Relaxed structures from a DFT study of the reaction Ni(CH2CHCH2)(Cp)* → Ni(CH2CHCH)(Cp)* + H* on Si-terminated NiSi2(111) precovered with 7.8 Cl per nm²

They can include metastable forms and reference structures, such as a clean host or a free molecule. Learned potentials proposed many of the starting structures, and made any amorphous part.

A slab (Cl9Ni36Si72), relaxed in rev-vdW-DF2 with the first 54 atoms held:
117
Lattice="11.5344 0 0 -5.7672 9.9891 0 0 0 32.5" pbc="T T F"
Si 0 2.22 6
Si 3.845 2.22 6
Si 7.69 2.22 6
Si -1.922 5.55 6
Si 1.922 5.55 6
Si 5.767 5.55 6
Si -3.845 8.879 6
Si 0 8.879 6
Si 3.845 8.879 6
Ni 1.922 1.11 6.785
Ni 5.767 1.11 6.785
Ni 9.612 1.11 6.785
Ni 0 4.44 6.785
Ni 3.845 4.44 6.785
Ni 7.69 4.44 6.785
Ni -1.922 7.769 6.785
Ni 1.922 7.769 6.785
Ni 5.767 7.769 6.785
Si 0 0 7.57
Si 3.845 0 7.57
Si 7.69 0 7.57
Si -1.922 3.33 7.57
Si 1.922 3.33 7.57
Si 5.767 3.33 7.57
Si -3.845 6.659 7.57
Si 0 6.659 7.57
Si 3.845 6.659 7.57
Si 1.922 1.11 9.139
Si 5.767 1.11 9.139
Si 9.612 1.11 9.139
Si 0 4.44 9.139
Si 3.845 4.44 9.139
Si 7.69 4.44 9.139
Si -1.922 7.769 9.139
Si 1.922 7.769 9.139
Si 5.767 7.769 9.139
Ni 0 0 9.924
Ni 3.845 0 9.924
Ni 7.69 0 9.924
Ni -1.922 3.33 9.924
Ni 1.922 3.33 9.924
Ni 5.767 3.33 9.924
Ni -3.845 6.659 9.924
Ni 0 6.659 9.924
Ni 3.845 6.659 9.924
Si 0 2.22 10.709
Si 3.845 2.22 10.709
Si 7.69 2.22 10.709
Si -1.922 5.55 10.709
Si 1.922 5.55 10.709
Si 5.767 5.55 10.709
Si -3.845 8.879 10.709
Si 0 8.879 10.709
Si 3.845 8.879 10.709
Si -1.879 3.308 12.299
Si 1.956 3.313 12.275
Si 5.799 3.32 12.287
Si -3.811 6.639 12.313
Si 0.04 6.633 12.297
Si 3.866 6.646 12.281
Si -5.742 9.977 12.291
Si -1.894 9.97 12.294
Si 1.955 9.971 12.295
Ni 0.049 2.206 13.041
Ni 3.882 2.205 12.995
Ni 7.733 2.2 13.033
Ni 1.963 5.516 13.048
Ni 5.776 5.538 13.043
Ni -3.826 8.874 13.044
Ni 0.043 8.853 13.037
Ni 3.872 8.863 13.035
Ni -1.861 5.511 13.065
Si 5.797 1.093 13.822
Si 9.667 1.095 13.832
Si 7.707 4.426 13.792
Si -1.895 7.758 13.787
Si 1.964 1.108 13.89
Si 0.063 4.408 13.929
Si 3.868 4.407 13.906
Si 1.962 7.728 13.852
Si 5.787 7.76 13.853
Si 3.92 2.184 15.369
Si 0.078 2.215 15.494
Si 7.716 2.196 15.492
Si -1.918 5.545 15.533
Si 1.969 5.476 15.48
Si 5.748 5.525 15.488
Si -3.829 8.9 15.52
Si 0.039 8.868 15.489
Si 3.867 8.862 15.478
Ni 7.681 4.434 16.021
Ni -1.914 7.775 16.018
Ni 5.805 1.089 16.084
Ni 9.662 1.091 16.07
Ni 1.963 7.727 16.104
Ni 5.778 7.758 16.115
Ni 2.022 1.137 16.176
Ni 3.872 4.341 16.221
Ni -0.037 4.459 16.206
Si 9.529 3.29 16.934
Si -3.831 6.648 16.923
Si -0.01 6.745 16.933
Si 0.054 0.012 16.997
Si 5.835 3.292 17.001
Si 3.867 6.624 16.964
Si -1.86 9.955 16.991
Si 1.961 9.969 16.972
Si 2.574 2.932 17.591
Cl 0.812 3.956 18.267
Cl 9.414 3.255 19.005
Cl 6.159 3.437 19.039
Cl -3.774 6.634 18.992
Cl -0.03 6.857 19.006
Cl -1.818 9.587 19.023
Cl 2.002 9.936 19.045
Cl 0.05 0.035 19.074
Cl 3.154 2.607 19.563
